BEEF-vdW run on W₄Ir₅Zn(101) [P4/mmm], film thickness 11.0 Å finished: workfunction = 4.7 eV
DFT-PBEsol run on Mg₂Cd₃S₅(100) [I-4m2], film thickness 4.1 Å finished: ionization energy = 6.2 eV
DFT-r2SCAN run on FeNi₉Zn₂ [P4/mmm] finished: lattice parameter a = 3.530 Å, c lattice constant = 10.55 Å
DFT-r2SCAN run on Mg₇Sb [Fm-3m] finished: density of states within about 0.4 eV of the Fermi energy = 0.366 states/eV per atom
DFT-PBEsol run on Y3CuAl3Ge2 [P-62m], (10-10) surface, 12.0 Å film finished: mean nearest-neighbor separation = 2.685 Å, slab thickness between the outermost nuclei = 10.72 Å, smallest interatomic separation = 2.567 Å
rev-vdW-DF2 run on MoSi2-type Au2Al [I4/mmm], Ge substituting for Al, 1 in 16 (remark: doubtful: it includes the strain energy of another functional's geometry) finished: substitution energy E_sub = 1.4 eV
DFT (LDA) run on YNiAu(001) [P2₁/c], film thickness 6.8 Å finished: workfunction = 3.8 eV
BEEF-vdW run on Ni₂CuAl₅ [R3m], neutral Al-site vacancy (V_Al) (site 2 of 5), 32-atom supercell finished: density of states within about 0.4 eV of the Fermi energy = 0.483 states/eV per atom
MACE-MPA-0 (machine-learned potential) run on Y₄AgSeS₂ [P2/m], neutral Ag-on-Se antisite defect (Ag_Se), vs. pure elements, 32 atoms/cell finished: formation enthalpy = 3.3 eV
PET-OMat-S (machine-learned potential) run on VW₂Pd₁₂ [I4/m] finished: mean atomic volume = 15 Å3/atom
optPBE-vdW run on Pb5CdSe3Te3 [Pmm2], Sb substituting for Pb (site 3 of 5), 1 in 10 (remark: doubtful: it includes the strain energy of another functional's geometry) finished: substitution energy E_sub = 1.1 eV
PET-OMat-S (machine-learned potential) run on YCu3P2 [C2/m] finished: mean atomic volume = 15 Å3/atom